| Formula | Symmetry | Case | Theory | Remark | Isotropic ⁹¹Zr hyperfine coupling a [MHz] |
|---|---|---|---|---|---|
| monoclinic zirconium(IV) oxide | P2<sub>1</sub>/c, monoclinic | Ir<sub>Zr</sub> defect, charge -2, spin 1/2, about C1 symmetry, nucleus: Zr with 7 O at 2.06 to 2.29 Å and 1 Ir at 2.83 Å, 2.83 Å from the atom with the most spin | PBEsol on HSE06 geometries | hardly checked against measurements for such a metal; this charge is never the stable one; the isotropic part is numerically unsure by about 3 MHz; the isotropic part lacks core polarization | 2.24 |